DFT results

formula; space group; system; theory; result
CdI2-type MgI2; -; ultrathin sheet, 1-layer slab; PBE+D3(BJ); "avg. NN distance r_NN 2.918 Å; thickness t measured between outermost atomic centres 3.365 Å; cell parameter a 4.130 Å"
(11-20)-oriented delafossite CuInO2 surface; -; 6.7 Å thick layer; PBE; "avg. NN distance r_NN 1.914 Å; film thickness t from the outermost nuclear positions 5.096 Å; shortest interatomic contact 1.831 Å"
(10-10)-oriented alpha-GaN surface; -; 8.3 Å thick layer; PBEsol; "avg. NN distance r_NN 1.874 Å; film thickness t from the outermost nuclear positions 6.397 Å; shortest interatomic contact 1.813 Å"
ordered W0.5Mo0.5; -; (001)-oriented film, ~13 Å thick ({110} of the parent cubic lattice), outermost Mo replaced by Nb; PBEsol; "avg. NN distance r_NN 2.688 Å; thickness t measured between outermost atomic centres 11.27 Å"
(110)-oriented cubic BN surface; -; 11.5 Å thick layer; PBE; "avg. NN distance r_NN 1.535 Å; film thickness t from the outermost nuclear positions 10.25 Å; shortest interatomic contact 1.460 Å"
(110)-oriented TiPdSi surface; F-43m; 10.3 Å thick layer; PBEsol; "avg. NN distance r_NN 2.460 Å; film thickness t from the outermost nuclear positions 8.200 Å; shortest interatomic contact 2.411 Å"
LaY3O6; P3m1; (11-20) surface, 3.7 Å film; r2SCAN; "avg. NN distance r_NN 2.141 Å; film thickness t from the outermost nuclear positions 2.272 Å; shortest interatomic contact 2.093 Å"
(010)-oriented MnCoP surface; Pnma; 5.1 Å thick layer; PBEsol; "avg. NN distance r_NN 2.211 Å; film thickness t from the outermost nuclear positions 3.523 Å; shortest interatomic contact 2.122 Å"
(010)-oriented TiVO4 surface; Cmmm; 9.8 Å thick layer; PBEsol; "avg. NN distance r_NN 1.875 Å; film thickness t from the outermost nuclear positions 8.871 Å; shortest interatomic contact 1.782 Å"
(001)-oriented Ti4VCN4 surface; Immm; 22.3 Å thick layer; PBEsol; "avg. NN distance r_NN 2.064 Å; film thickness t from the outermost nuclear positions 20.73 Å; shortest interatomic contact 1.951 Å"
(100)-oriented NbMo surface; Cmmm; 11.3 Å thick layer; PBE; "avg. NN distance r_NN 2.713 Å; film thickness t from the outermost nuclear positions 9.618 Å; shortest interatomic contact 2.636 Å"
Rh; Fm-3m; (311) surface, 12.5 Å film; PBEsol; "avg. NN distance r_NN 2.623 Å; film thickness t from the outermost nuclear positions 11.15 Å; shortest interatomic contact 2.589 Å"